DFT results

Formula	System	Functional	Remark	Result
Ru(0001)-(2×2) with 0.25 ML of O in hcp sites	surface Ru atom (bonded to O and 9 Ru, and to I of the adsorbate; 1.1 Å below the adsorbate-free surface's top heavy atom; one of 3 alike) beside intact adsorbed HfI4, areal coverage of 0.99 per square nanometer	RPBE ΔSCF on r2SCAN+rVV10 geometries	its lab check passed, but had no case like this; partly dissociated, with a bond stretched by over 18%; a bond of the surface opens	core-level Ru 3d5/2 binding energy (from the Fermi level, calibrated to one measured line) 280.09 eV; core-level Ru 3d5/2 binding-energy shift (relative to the substrate's own line) 0.10 eV
O vacancy occupied by a single H atom in a-Ga2O3	Ga-bound H in charge state 0, bond length 1.54 Å, min. H···O separation 2.86 Å	DFT-r2SCAN	a learned potential made the glass	Bader charge of H -0.34 e